DFT results

- ordered In0.5Al0.5N [P3m1]: PET-OMat-S (machine-learned potential) V/N 13 Å^3/atom